amorphous Bi/Zr-doped Ta2O5 (12 cation % Bi and 7 cation % Zr)
functional: DFT (r2SCAN)
remark: a learned potential made the glass
static dielectric constant: 21.956